First-principles data

ZrTiN$_{2}$O (Cm, #8), uniaxial strain ∥ [100]: -0.8% | DFT (PBEsol) | ΔE vs. the undeformed cell: 0.386 meV atom⁻¹ | uniaxial tensile stress (negative in compression): -1.313 GPa
BaSrZn$_{2}$O$_{2}$S$_{2}$ (Amm2, #38), -2.25% equibiaxial strain in (001), other strain components zero | DFT (PBEsol) (remark: doubtful) | ΔE vs. the undeformed cell: 10.46 meV atom⁻¹
Ti-Ir-Au compound Ti$_{6}$IrAu (Pm$\bar{3}$, #200), uniaxially strained by +3% along [001], zero transverse strain | PET-MAD-S 1.6 (machine-learned potential) | ΔE vs. the undeformed cell: 9.288 meV atom⁻¹ | uniaxial tensile stress (negative in compression): 6.043 GPa
CsCu$_{2}$Cl$_{3}$ (cesium copper chloride) (Cmcm, #63), +1.6% isotropic strain within the (001) plane | DFT (r2SCAN) | ΔE vs. the undeformed cell: 0.494 meV atom⁻¹ | half-trace of the in-plane stress tensor (compression negative): 0.254 GPa
MoSn$_{2}$S$_{6}$ (molybdenum tin sulfide) (R$\bar{3}$, #148), uniaxial strain ∥ [0001]: -0.5% | rev-vdW-DF2 | ΔE vs. the undeformed cell: 0.039 meV atom⁻¹ | uniaxial tensile stress (negative in compression): -0.120 GPa
Ta2TiVC4 (P2/m), +3% biaxial strain in the (001) plane | MACE-MPA-0 (machine-learned potential) | ΔE vs. the undeformed cell: 33.33 meV atom⁻¹ | half-trace of the in-plane stress tensor (compression negative): 16.41 GPa
rhombohedral LiNbO$_{3}$ (R3c, #161), uniaxial strain ∥ [11$\bar{2}$0]: +0.8% | SevenNet-0 (machine-learned potential) | ΔE vs. the undeformed cell: 0.264 meV atom⁻¹ | uniaxial tensile stress (negative in compression): 0.955 GPa
cinnabar-phase CdTe, -1.5% isotropic strain within the (10$\bar{1}$0) plane | DFT (PBE) | ΔE vs. the undeformed cell: 3.220 meV atom⁻¹ | half-trace of the in-plane stress tensor (compression negative): -1.022 GPa
Mo4Te3S5 (Cm), -1.5% biaxial strain in the (100) plane | PET-OMat-S+D3(BJ) (machine-learned potential) | ΔE vs. the undeformed cell: 6.132 meV atom⁻¹ | half-trace of the in-plane stress tensor (compression negative): -3.347 GPa
YScAl$_{2}$O$_{6}$ (yttrium scandium aluminum oxide) (P$\bar{3}$m1, #164), +2.4% equibiaxial strain in (10$\bar{1}$0), other strain components zero | DFT (r2SCAN) | ΔE vs. the undeformed cell: 16.71 meV atom⁻¹ | half-trace of the in-plane stress tensor (compression negative): 10.01 GPa
Ag2In2SSe3 (C2), -1.5% uniaxial strain along [100] | DFT (PBE) | ΔE vs. the undeformed cell: 0.603 meV atom⁻¹ | uniaxial tensile stress (negative in compression): -0.433 GPa
CoIn3 (P42/mnm), -1.5% biaxial strain in the (001) plane | PET-OMAD-S (machine-learned potential) | ΔE vs. the undeformed cell: 3.391 meV atom⁻¹ | half-trace of the in-plane stress tensor (compression negative): -1.824 GPa
TlGaTi$_{2}$S$_{6}$ (thallium gallium titanium sulfide) (Pmm2, #25), uniaxial strain ∥ [100]: -1% | DFT (PBEsol) | ΔE vs. the undeformed cell: 0.552 meV atom⁻¹ | uniaxial tensile stress (negative in compression): -0.807 GPa
Na$_{3}$AgS$_{2}$ (sodium silver sulfide) (Ibam, #72), +1% equibiaxial strain in (001), other strain components zero | RPBE | ΔE vs. the undeformed cell: 1.000 meV atom⁻¹ | half-trace of the in-plane stress tensor (compression negative): 0.592 GPa
W5MoN6 (P-6m2), +1.5% biaxial strain in the (0001) plane | PET-OMat-S (machine-learned potential) | ΔE vs. the undeformed cell: 7.509 meV atom⁻¹ | half-trace of the in-plane stress tensor (compression negative): 7.498 GPa
cubic Cs3Sb (Fm-3m), +2.4% biaxial strain in the (110) plane, other dimensions held | PET-OMAD-S (machine-learned potential) | ΔE vs. the undeformed cell: 3.219 meV atom⁻¹ | half-trace of the in-plane stress tensor (compression negative): 0.576 GPa
TaVO5 (P21/m), +2.4% shear strain between [100] and [010] | PET-OMAD-S+D3(BJ) (machine-learned potential) (remark: doubtful: the cells may differ in a second way, such as a distortion that only some of them made, so their differences needn't come from the stated change) | ΔE vs. the undeformed cell: 1.226 meV atom⁻¹ | tangential stress: 1.513 GPa
orthorhombic tridymite (SiO$_{2}$) (C222$_{1}$, #20), -1.2% isotropic strain within the (001) plane | PET-MAD-S 1.6 (machine-learned potential) | ΔE vs. the undeformed cell: 1.346 meV atom⁻¹ | half-trace of the in-plane stress tensor (compression negative): -1.035 GPa
Nb$_{2}$W$_{2}$As$_{3}$P$_{5}$ (Cm, #8), uniaxial strain ∥ [010]: -1% | PET-OMat-S (machine-learned potential) | ΔE vs. the undeformed cell: 0.820 meV atom⁻¹ | uniaxial tensile stress (negative in compression): -1.674 GPa
Pt-Fe compound Pt$_{3}$Fe (P4/mmm, #123), +2.4% isotropic strain within the (001) plane | MEAM (force field) | ΔE vs. the undeformed cell: 9.951 meV atom⁻¹ | half-trace of the in-plane stress tensor (compression negative): 4.298 GPa
Fe-Pt-Pd compound Fe$_{4}$Pt$_{3}$Pd (Cmmm, #65), +1% equibiaxial strain in (010), other strain components zero | PET-OMat-S (machine-learned potential) | ΔE vs. the undeformed cell: 3.831 meV atom⁻¹ | half-trace of the in-plane stress tensor (compression negative): 4.281 GPa
Sn$_{2}$Ge$_{3}$Te$_{5}$ (C2/m, #12), +1% isotropic strain within the (001) plane | DFT (PBEsol) | ΔE vs. the undeformed cell: 1.713 meV atom⁻¹ | half-trace of the in-plane stress tensor (compression negative): 1.041 GPa
NdTaO$_{4}$ (neodymium tantalum oxide) (P2/c, #13), +1% isotropic strain within the (010) plane | PET-OMat-S (machine-learned potential) | ΔE vs. the undeformed cell: 2.455 meV atom⁻¹ | half-trace of the in-plane stress tensor (compression negative): 2.863 GPa
SnGe$_{3}$Si$_{2}$N$_{8}$ (Pm, #6), +1.2% isotropic strain within the (001) plane | SevenNet-l3i5 (machine-learned potential) | ΔE vs. the undeformed cell: 2.918 meV atom⁻¹ | half-trace of the in-plane stress tensor (compression negative): 3.042 GPa